Compound  Case  Method  ¹¹⁵In nuclear quadrupole coupling constant [MHz]  net spin within the atom's Voronoi cell [electrons]
bixbyite indium oxide  F_O–Fᵢ, charge +1, spin 1/2, about C1 symmetry, nucleus: In with 6 O at 2.08 to 2.26 Å, 2.16 Å from the atom with the most spin  r²SCAN on HSE06 geometries  227  -0.007